Computed values

Task: estimate the PBEsol on HSE06 geometries result for Ir(Ga) in β-gallium oxide (charge +1, spin 1/2, on the Ga site with 6 O at a mean 2.00 Å, about Cs symmetry, nucleus: Ir with 6 O at 1.95 to 2.04 Å, part of the defect and with the most spin) (remark: transition-metal guests' couplings missed their lab check; much of the isotropic part may be the PAW potential's error; the PAW potential made test molecules' isotropic parts too large; the orbital term is left out, and may be large; the isotropic part lacks core polarization).
Answer: isotropic ¹⁹³Ir hyperfine coupling a -39.3 MHz

Task: estimate the DD-PBE0 on HSE06 geometries result for Ir(i) in zinc-blende gallium arsenide (charge +2, spin 1/2, about Cs symmetry, nucleus: Ir with 4 As at 2.42 to 2.46 Å and 1 Ga at 2.43 Å, part of the defect and with the most spin) (remark: transition-metal guests' couplings missed their lab check; much of the isotropic part may be the PAW potential's error; the PAW potential made test molecules' isotropic parts too large; the orbital term is left out, and may be large; the isotropic part lacks core polarization).
Answer: isotropic ¹⁹³Ir hyperfine coupling a -23.3 MHz